r²SCAN predicts that GeHfNi (space group Pnma) has an electronic density of states near the Fermi level (within about 0.4 eV) of 0.351 states/eV per atom.
r²SCAN predicts that a neutral In-on-Zn antisite (5-fold site) in Ba2AgZn3In4 (space group P-4m2) (30-atom cell) has an electronic density of states near the Fermi level (within about 0.4 eV) of 0.483 states/eV per atom.
LDA gives a neutral v_Te center (5-fold site) in AsSc4Te4 (space group C2/m) (27-atom supercell) an electronic density of states near the Fermi level (within about 0.4 eV) of 0.483 states/eV per atom.
GGA-PBEsol gives Se substituting for Sb (next to 1 In and 5 Sn) in InSn2Sb3 (space group I4/mmm) (1 in 15) (remark: doubtful) an electronic density of states near the Fermi level (within about 0.4 eV) of 0.464 states/eV per atom.
HSE06 predicts that a Be_Pt center in fluorite-type PtSn2 (substituted fraction x = 1/8) has an electronic density of states near the Fermi level (within about 0.4 eV) of 0.289 states/eV per atom.
GGA-PBEsol predicts that Cu19Pd (space group P4/mmm) has an electronic density of states near the Fermi level (within about 0.4 eV) of 0.310 states/eV per atom, a polycrystalline shear modulus in the Voigt-Reuss-Hill approximation of 61.89 GPa, a Young's modulus (Voigt–Reuss–Hill average) of 165.7 GPa, a C11 of 215.8 GPa, a C12 of 142.8 GPa and a C13 of 152.5 GPa.
LDA predicts that a neutral Zn vacancy (9-fold site) in Y3Zn4Al7 (space group P-1) (28-atom cell) has an electronic density of states near the Fermi level (within about 0.4 eV) of 0.406 states/eV per atom.
HSE06+D3(BJ) gives a neutral Ta_Mo center (next to 1 S and 5 Se) in Mo2S3Se3Ta (space group Cm) (27-atom supercell) an electronic density of states near the Fermi level (within about 0.4 eV) of 0.320 states/eV per atom.
r²SCAN+SOC gives a S_Se center (8-fold site) in Pd3Se2 (space group Cmcm) (substituted fraction x = 1/12) an electronic density of states near the Fermi level (within about 0.4 eV) of 0.592 states/eV per atom.
GGA-PBEsol predicts that AgAu6In2Sb (space group Cm) has an electronic density of states near the Fermi level (within about 0.4 eV) of 0.314 states/eV per atom.
HSE06 gives Cu5In2Ti (space group P4/mmm) an electronic density of states near the Fermi level (within about 0.4 eV) of 0.316 states/eV per atom.
HSEsol predicts that a neutral v_Au center in AuInNiRh (space group F-43m) (32-atom supercell) has an electronic density of states near the Fermi level (within about 0.4 eV) of 0.323 states/eV per atom.
rVV10 predicts that a Sr_Ta center (site 1 of 2) in 6R-tantalum(IV) selenide (substituted fraction x = 1/8) has an electronic density of states near the Fermi level (within about 0.4 eV) of 0.514 states/eV per atom.
optB88-vdW predicts that a neutral Te vacancy (site 2 of 3) in Pt3PdTe8 (space group C2/m) (36-atom cell) has an electronic density of states near the Fermi level (within about 0.4 eV) of 0.422 states/eV per atom.
GGA-PBEsol gives Ag2Ca5Cd (space group Fmmm) an electronic density of states near the Fermi level (within about 0.4 eV) of 0.716 states/eV per atom.
N12 gives a neutral Mo_Ti center (next to 4 Mo, 1 Ni and 9 Ti) in MoNiTi4 (space group P4/mmm) (24-atom supercell) an electronic density of states near the Fermi level (within about 0.4 eV) of 1.358 states/eV per atom.